With PET-OMAD-S (machine-learned potential), we obtain for Li4ClF3 in Pm-3m (remark: doubtful: the cell and its end members may not have kept one structure) an energy of mixing from LiCl and LiF in the Fm-3m structure of 159.8 meV/atom.